Calculated properties

We ran DFT-r2SCAN on HfTiTaSn in P4mm, #99 and found that its crystallographic density Dx is 11.25 g/cm^3, its average distance from each atom to its closest neighbor is 2.899 Å, its lattice parameter a is 3.502 Å, its unit-cell parameter c is 6.331 Å and its mean distance d_avg of the 14 nearest atoms from the Ta site is 3.109 Å.
When ZrTaNiSi3 in Amm2, #38 is calculated with PET-OMat-S (machine-learned potential) (remark: without LO-TO splitting), the top zone-centre optical mode is 374 1/cm.
We ran DFT-HSE06 on pyrochlore-type scandium pyrosilicate (at a pressure of 8 GPa) and found that its theoretical Eg is 5.8 eV.
When GdCuO2 in P6_3/mmc, #194 (at a pressure of 3 GPa) is calculated with DFT-r2SCAN (remark: without LO-TO splitting), the top zone-centre optical mode is 746 1/cm.
When SnWO5 in Amm2, #38 is calculated with DFT-r2SCAN, the mean atomic volume is 14 A^3/atom.
When ordered Ga0.75Al0.25N in Amm2, #38 (under uniaxial strain of -1.5% in the [001] direction) is calculated with DFT-PBEsol, the mean atomic volume is 11 A^3/atom.
We ran rSCAN on Hf3CN2 in P-3m1, #164 (remark: doubtful: it includes the strain energy of another functional's geometry) and found that its ΔHf is -1.8 eV atom⁻¹.
We ran DFT-PBEsol on LaAuZnGa2 in I-4m2 and found that its K0 is 94 GPa.
We ran DFT-r2SCAN on Pb2Ge3 in R3m, #160 and found that its ΔHf is 0.2 eV atom⁻¹.
When MnCu8 in I4/mmm, #139 is calculated with MACE-MPA-0 (machine-learned potential) (remark: not the ground state), the ΔHf is 0.0 eV atom⁻¹.
When RbBaSb in F-43m, #216 is calculated with PET-OMAD-S (machine-learned potential), the ΔHf is -0.7 eV atom⁻¹.
When NbMo in Pm-3m, #221 is calculated with DFT-r2SCAN, the lattice parameter a is 3.220 Å, the crystallographic density Dx is 9.396 g/cm^3, the average distance from each atom to its closest neighbor is 2.788 Å and the minimum distance from Mo to any other atom is 2.788 Å.
We ran DFT-r2SCAN on V2GeN in P63/mmc (remark: without LO-TO splitting) and found that its top zone-centre optical mode is 596 1/cm.
We ran DFT-HSE06 on MgLaY in I4mm, #107 and found that its mean atomic volume is 32 A^3/atom.
When Cd2Sn2As2BiSb in C2, #5 (at a pressure of 0.5 GPa) is calculated with SevenNet-l3i5+D3(BJ) (machine-learned potential), the min. optical phonon freq. at Γ (imag. as negative) is 29.20 1/cm.
We ran SG4 on CsAgSe in P4/nmm (remark: doubtful) and found that its relative permittivity εr (electronic contribution, averaged over directions) is 6.900 and its mean long-wavelength refractive index is 2.627.
We ran DFT-PBEsol on Nb5Ga in P2/m, #10 (remark: doubtful: it relaxed to a cell whose proportions differ from the given one's by over 8%) and found that its min. optical phonon freq. at Γ (imag. as negative) is 95.34 1/cm.
We ran DFT (LDA) on RuPt5 in Cmmm and found that its mean atomic volume is 14 A^3/atom.
We ran DFT-HSE06 on Hf5Hg in P4/mmm and found that its mean atomic volume is 22 A^3/atom.
We ran HISS on Cd2HgZn2S5 in R3m, #160 and found that its mean atomic volume is 23 A^3/atom.
We ran rMS-RPBEl on CoInSn4 in P4/mmm, #123 and found that its mean atomic volume is 25 A^3/atom.
When In2Ga3BAs6 in Pmm2, #25 is calculated with DFT-PBEsol, the mean atomic volume is 23 A^3/atom.
We ran DFT-PBEsol on MgCa2F6 in P-31m, #162 (under uniaxial strain of -3% in the [0001] direction) and found that its energy relative to the unstrained structure is 1.904 meV/atom and its applied uniaxial stress (σ > 0 for tension) is -1.504 GPa.
We ran DFT-PBEsol on Mg2Cd4ZnTe7 in R3m and found that its mean atomic volume is 33 A^3/atom.